DFT results

Q: What does PET-OMat-S+D3(BJ) (machine-learned potential) give for a neutral N vacancy in Ca2NI (space group P63/mmc) (32-atom cell, from the pure elements)?
A: The E_form is 3.43 eV.

Task: estimate the r2SCAN meta-GGA result for Ga substituting for Al (7-fold site) in SrY2Ag2Al7 (space group R-3m) (1 in 28).
Answer: energy of substitution -0.09 eV

Task: estimate the HSE06 hybrid DFT result for the (110) facet of Sr₄Mg₃ intermetallic (space group I4/mmm, no. 139) (8.6 Å film).
Answer: vacuum work function 2.70 eV

Q: What does HSE06 hybrid DFT give for the (112̄0) facet of rubidium potassium cadmium phosphide Rb₂K₂CdP₂ (space group R3̄m, no. 166) (5.8 Å film)?
A: The calculated band-gap energy is 0.95 eV.

Task: estimate the r2SCAN meta-GGA result for the (110) facet of copper molybdenum oxide CuMoO₄ (space group Cmcm, no. 63) (9.6 Å film).
Answer: avg. NN distance rNN 1.761 Å, geometric slab thickness excluding atomic radii 8.011 Å and shortest interatomic contact 1.736 Å

Task: estimate the MVS result for the strontium vanadium oxide SrV₃O₇ (space group Pmmn, no. 59).
Answer: max. atomic spin moment ms 1.011 μ_B

Task: estimate the DFT (PBEsol) result for Li₂InSbSe₄ (100) (space group I4̄m2, no. 119) (11.1 Å film).
Answer: vacuum work function 4.75 eV

Task: estimate the r²SCAN+D3(BJ) result for Nb replacing Hf in scandium hafnium telluride ScHfTe₄ (space group P2/m, no. 10) (1 in 4).
Answer: lattice parameter a 6.625 Å, unit cell dimension b 3.941 Å, lattice constant c 6.874 Å, average nearest-neighbor distance at the 6-coordinate dopant site 2.811 Å and change in average atomic volume -1.335 %

Q: What does r2SCAN meta-GGA give for Fe₉Al₂In₁₀ intermetallic (space group C2, no. 5)?
A: The E_f is 0.07 eV/atom.

Task: estimate the HSE06 hybrid DFT result for the (110) facet of rhodium zinc germanide Rh₂ZnGe (space group Fm3̄m, no. 225) (6.3 Å film).
Answer: calculated band-gap energy 0.00 eV

Task: estimate the PBEsol+DMFT result for a neutral Ni antisite on the S site in MnNiSTe (space group R3m, no. 160) (28-atom cell).
Answer: largest paramagnetic-state d-shell local moment at long times 4.029 μ_B and largest instantaneous d-electron local moment 4.122 μ_B

Task: estimate the rMS-RPBEl result for the (110) facet of Ca₂AuGa intermetallic (space group Fm3̄m, no. 225) (10.2 Å film) (remark: doubtful: it includes the strain energy of another functional's geometry).
Answer: surface energy per unit area 0.61 J/m^2

Q: What does DFT (PBEsol) give for Lu replacing Mo in wolframite-type NiMoO₄ (1 in 8) (remark: not the ground state)?
A: The calculated gap between the highest occupied and lowest unoccupied levels is 0.000 eV.

Task: estimate the SCAN result for Ge replacing Al in LaGa₂Al₂ intermetallic (space group I4/mmm, no. 139) (25% Ge).
Answer: near-Fermi-level density of states (DOS, window half-width ≈ 0.4 eV) 0.430 states/eV per atom

Q: What does r2SCAN meta-GGA give for the (110) surface of La3AgO6 (space group P2/m) (9.5 Å film)?
A: The EA is 4.24 eV.

Q: What does HSE06 hybrid DFT give for the (100) facet of palladium silver fluoride PdAgF₄ (space group C2/m, no. 12) (10.7 Å film) (remark: doubtful)?
A: The vacuum work function is 6.92 eV.